Simulation summary

crystal	space group	case	theory	remark	result	expt.
LaCu2BiO2Te2	#99	-	MS-B86bl	-	mean atomic volume 20.0 Å^3/atom	-
Mg3Zn3S4Te2	P3m1	-	rev-vdW-DF2	-	mean atomic volume 24.4 Å^3/atom	-
VMoPt4	#47	-	GAM	-	near-Fermi-level density of states (DOS, window half-width ≈ 0.4 eV) 0.728 states/eV per atom	-
V2AlC	R3m	-	r2SCAN meta-GGA	-	phonon contribution to the basal-plane electrical resistivity at 300 K 14.23 uOhm cm; ρc (phonon-limited, 300 K) 68.61 uOhm cm; EPC constant λ 0.407; electron mean free path at 300 K 6.661 nm	V2AlC (211 MAX phase, P63/mmc): resistivity 25 μΩ cm (300 K); V2AlC (MAX phase): resistivity 25 μΩ cm (300 K, residual resistivity ratio 7.1)
Y4Si3Ge	Cm	-	HSE06 hybrid DFT	-	formation enthalpy -0.95 eV/atom	-
Ta3MoAsP3	#38	-	PET-OMAD-S (machine-learned potential)	-	formation enthalpy -0.84 eV/atom	-
Ca10CuAg	#139	-	SOGGA11	-	mean atomic volume 41.3 Å^3/atom	-
ordered In0.8Al0.2N	#160	-1.5% uniaxial deformation along [1-100]	GGA-PBEsol	-	mean atomic volume 14.4 Å^3/atom	-
Sr4Zn3HgAs4	#1	-	SOGGA11	-	mean atomic volume 27.8 Å^3/atom	-
Sc6WO12	R-3	+1.8% shear strain between [1-100] and [0001]	TPSSh	-	calculated VBM–CBM gap 4.26 eV	-
ScO2	C2/m	-1.5% uniaxial strain along [100]	r2SCAN meta-GGA	-	strain energy per atom 1.797 meV per atom; uniaxial normal stress (compression negative) -3.563 GPa	-
Fe3Sn2Pb	#187	-	MACE-MPA-0 (machine-learned potential)	-	bulk modulus 90 GPa	-
GeSe	#156	-	r2SCAN+rVV10	-	lowest optical-branch frequency at the BZ center (negative for an imaginary mode) 183.8 cm⁻¹	-
SnSi7	Pmm2	-	B1WC	-	calculated minimum direct band gap 1.107 eV	-
Ga2AlN2Sb	#156	-	r2SCAN meta-GGA	-	formation enthalpy -0.48 eV/atom	-
Ca3Ru2Au	P4/mmm	-	HSE06 hybrid DFT	doubtful	net spin moment 0.50 μB/atom	-